First-principles data

Compound & Symmetry & Method & Volume [Å³/atom] \\
\hline
TiCo4Al3 & No. 123 & r2SCAN meta-GGA & 11.7 \\
Ta4V3 & No. 191 & r²SCAN-L & 16.3 \\